{"formula": "hydroxylated monoclinic ZrO2(-111), with 4.5 bridging OH per nm²", "case": "reaction O-H* + Mo(MeCp)(CO)2(NO) → O-Mo(CO)2(NO)* + MeCpH (Mo(MeCp)(CO)2(NO) = dicarbonyl(methylcyclopentadienyl)(nitrosyl)molybdenum), 1.33 nm² cell, gas at 10 Pa", "xc": "transition-state theory on ωB97M-V//r2SCAN+rVV10", "remark": "not checked against measurements; with estimated vibrations", "k_B T² d ln k_des/dT for the gaseous product at 250 °C [eV]": 0.49, "log10 of the rate coefficient for desorption of the gaseous product in s⁻¹ at 250 °C": 12.6}